First-principles data

According to MACE-MPA-0 (machine-learned potential), rhombohedral SiGe (No. 166) has an elastic stiffness c44 of 41.06 GPa, a Poisson's ratio from the Hill-averaged bulk and shear moduli of 0.250, a Vickers hardness predicted by an empirical model of 7.105 GPa, a longitudinal wave speed c_L in a polycrystal of 6.051 km/s, a polycrystalline transverse sound velocity of 3.494 km/s and a θ_D^el of 414.1 K.